DFT results

[HSE06 (partly with r2SCAN force constants) + T-matrix and Boltzmann transport] Ge, substitutional Pt atom, neutral, 1e20 defects/cm³ (remark: the same calculation in r2SCAN missed its lab check; rough, as its electronic state depends on the k-points; rough, as an atom is too loosely held to be harmonic; the force constants are rough): phonon thermal conductivity at 200 K = 18.1 W/(m K), phonon thermal conductivity at 400 K = 14.0 W/(m K), phonon thermal conductivity at 600 K = 11.3 W/(m K)
[HSE06 (partly with r2SCAN force constants) + T-matrix and Boltzmann transport] 4H-SiC, Ge dopant on a Si site, 4H polytype, hexagonal (h) Si site, neutral, 1e20 defects/cm³, averaged over directions (remark: the same calculation in r2SCAN missed its lab check): phonon thermal conductivity at 200 K = 407 W/(m K), phonon thermal conductivity at 400 K = 170 W/(m K), phonon thermal conductivity at 600 K = 113 W/(m K)
[r2SCAN + T-matrix and Boltzmann transport] AlN, K dopant on an Al site, charge -2, no free-carrier scattering, 1e20 defects/cm³, averaged over directions (remark: this method missed its lab check on dopants that give free carriers; the defect's scattering is probably a little low): phonon thermal conductivity at 200 K = 174 W/(m K), phonon thermal conductivity at 400 K = 98.5 W/(m K), phonon thermal conductivity at 600 K = 72.1 W/(m K)
[PBEsol (partly with r2SCAN force constants) + T-matrix and Boltzmann transport] ZnInGaO4 [R3m], Nb on Ga's site, ordered model, charge +2, no free-carrier scattering, 1e20 defects/cm³, averaged over directions (remark: the same calculation in r2SCAN missed its lab check on dopants that give free carriers; the defect's scattering is probably a little low; the real, disordered material conducts heat much less well): phonon thermal conductivity at 200 K = 34.3 W/(m K), phonon thermal conductivity at 400 K = 14.9 W/(m K), phonon thermal conductivity at 600 K = 9.48 W/(m K)
[r2SCAN + T-matrix and Boltzmann transport] zinc-blende Ge0.5Si0.5, Al dopant on a Si site, ordered model, charge -1, no free-carrier scattering, 1e20 defects/cm³ (remark: this method missed its lab check on dopants that give free carriers; the change in the bonds probably reaches beyond the atoms calculated; the real, disordered material conducts heat much less well): phonon thermal conductivity at 200 K = 142 W/(m K), phonon thermal conductivity at 400 K = 75.4 W/(m K), phonon thermal conductivity at 600 K = 51.5 W/(m K)
[PBEsol (partly with r2SCAN force constants) + T-matrix and Boltzmann transport] diamond (C), substitutional Bi atom, charge +1, no free-carrier scattering, 1e20 defects/cm³ (remark: the same calculation in r2SCAN missed its lab check on dopants that give free carriers; from a small supercell, whose images affect the defect strongly): phonon thermal conductivity at 200 K = 444 W/(m K), phonon thermal conductivity at 400 K = 413 W/(m K), phonon thermal conductivity at 600 K = 383 W/(m K)
[r2SCAN + T-matrix and Boltzmann transport] InP, Au dopant on an In site, charge -2, no free-carrier scattering, 1e20 defects/cm³ (remark: this method missed its lab check on dopants that give free carriers; the defect's scattering is probably a little low): phonon thermal conductivity at 200 K = 29.8 W/(m K), phonon thermal conductivity at 400 K = 17.6 W/(m K), phonon thermal conductivity at 600 K = 12.4 W/(m K)
[HSE06 (partly with r2SCAN force constants) + T-matrix and Boltzmann transport] GaN, Sr dopant on a Ga site, charge -1, no free-carrier scattering, 1e20 defects/cm³, averaged over directions (remark: the same calculation in r2SCAN missed its lab check on dopants that give free carriers; the defect's scattering is probably a little low; from a small supercell, whose images affect the defect strongly): phonon thermal conductivity at 200 K = 138 W/(m K), phonon thermal conductivity at 400 K = 81.4 W/(m K), phonon thermal conductivity at 600 K = 59.9 W/(m K)
[r2SCAN + T-matrix and Boltzmann transport] alpha-Al2O3 [R-3c], N dopant on an O site, charge -1, no free-carrier scattering, 1e20 defects/cm³, averaged over directions (remark: this method missed its lab check on dopants that give free carriers; the defect's scattering is probably a little low): phonon thermal conductivity at 200 K = 73.2 W/(m K), phonon thermal conductivity at 400 K = 26.3 W/(m K), phonon thermal conductivity at 600 K = 16.7 W/(m K)
[HSE06 (partly with r2SCAN force constants) + T-matrix and Boltzmann transport] MgO [Fm-3m], Bi on Mg's site, charge +1, no free-carrier scattering, 1e20 defects/cm³ (remark: the same calculation in r2SCAN missed its lab check on dopants that give free carriers; the defect's scattering is probably a little low): phonon thermal conductivity at 200 K = 42.8 W/(m K), phonon thermal conductivity at 400 K = 26.4 W/(m K), phonon thermal conductivity at 600 K = 18.4 W/(m K)
[PBEsol (partly with r2SCAN force constants) + T-matrix and Boltzmann transport] zinc-blende GaP [F-43m], Ta on Ga's site, neutral, 2 unpaired electrons, 1e20 defects/cm³ (remark: the same calculation in r2SCAN missed its lab check; leaves out scattering by the defect's spin or reorientation; from a small supercell, whose images affect the defect strongly): phonon thermal conductivity at 200 K = 47.0 W/(m K), phonon thermal conductivity at 400 K = 26.6 W/(m K), phonon thermal conductivity at 600 K = 19.0 W/(m K)
[HSE06 (partly with r2SCAN force constants) + T-matrix and Boltzmann transport] Si, substitutional Cu atom, charge -1, no free-carrier scattering, 1e20 defects/cm³ (remark: the same calculation in r2SCAN missed its lab check on dopants that give free carriers; rough, as its electronic state depends on the k-points; the force constants are rough): phonon thermal conductivity at 200 K = 70.0 W/(m K), phonon thermal conductivity at 400 K = 43.9 W/(m K), phonon thermal conductivity at 600 K = 33.1 W/(m K)